Computed values

Crystal & Symmetry & Case & Functional & Remark & Work function [eV] \\
\hline
Hf2Pt3Pd & - & (110) film, about 7 Å thick & DFT-PBEsol & - & 4.55 \\
fluorite-type Sn$_{2}$Pt(311) surface & Fm$\bar{3}$m, No. 225 & 5.8 Å film & r2SCAN+rVV10 & doubtful & 4.57 \\
V-Ru compound V$_{11}$Ru & Immm, No. 71 & (001) surface, 6.2 Å film & SOGGA & - & 4.84 \\
Nb$_{5}$Te$_{4}$ (niobium telluride) & I4/m, No. 87 & (110) surface, 21.8 Å film & hybrid DFT (HSE06) & - & 3.91 \\